First-principles data

ScZrSnC (space group P63mc), (11-20) surface, 6.7 Å film by GAM => near-Fermi-level density of states (DOS, window half-width ≈ 0.2 eV) 0.690 states/eV per atom
dihafnium sulfide(112̄0) surface (space group P3̄m1), slab thickness = 8.5 Å by r2SCAN+SOC => near-Fermi-level density of states (DOS, window half-width ≈ 0.2 eV) 0.514 states/eV per atom
AgTiZr, slab model of the (101) surface, thickness ~10 Å, Li replacing the outermost Ag atoms by BEEF-vdW => near-Fermi-level density of states (DOS, window half-width ≈ 0.2 eV) 1.151 states/eV per atom, spin polarization P close to the Fermi level 2.04 %, highest spin magnetic moment among all atomic sites 0.549 μ_B
LaMg₅Y₂(100) surface (space group I4/mmm), slab thickness = 13.2 Å by PBEsol => near-Fermi-level density of states (DOS, window half-width ≈ 0.2 eV) 1.093 states/eV per atom